DFT results

We ran r²SCAN on CuPdZr2F11 in C2/m, monoclinic and found that its D(E_F) is 0.44 per eV per atom.
When Tm6Zn23 in Fm-3m, cubic is calculated with r²SCAN, the ε_2 at 3 eV excluding the intraband (Drude) term is 17 and the ε_2 at 5 eV excluding the intraband (Drude) term is 5.8.
We ran r2SCAN shifted to the HSE06 gap on LiCaGaP2 in C2/m, monoclinic and found that its calculated excess of the optical onset over the energy gap is 0.22 eV, its direct absorption edge (α = 10 μm⁻¹) is 2.93 eV, its direct optical absorption coefficient α at λ = 589 nm is 2.7 per μm and its η_max of an ideal 0.5 μm thick solar cell (direct transitions only) is 21.8 %.
When LaYGaAl in Amm2 is calculated with r²SCAN, the volume per atom is 27.0 A^3/atom.
When Sr2RhO3 in Immm, orthorhombic is calculated with r²SCAN, the electron DOS effective mass is 4.1 mₑ, the CB effective density of states at 300 K is 2.1e+20 cm^-3, the spacing of the two lowest conduction bands in the spin channel of the CBM is 0.15 eV, the effective hole mass is 0.80 mₑ, the m_h* (DOS) is 4.7 mₑ and the 300 K effective density of valence-band states N_V is 2.5e+20 cm^-3.
When Cs2SrCrCl6 in I4/mmm, tetragonal is calculated with HSE06, the calculated direct band gap is 3.14 eV.
We ran r2SCAN+rVV10 on K2NaCaCl5 in Cmc2_1, orthorhombic and found that its formation energy per atom is -2.41 eV atom⁻¹.
We ran r²SCAN on La3Co7B2 in C2/m, monoclinic and found that its average net Bader charge per La atom is 1.13 e, its average net Bader charge per Co atom is -0.33 e and its average net Bader charge per B atom is -0.53 e.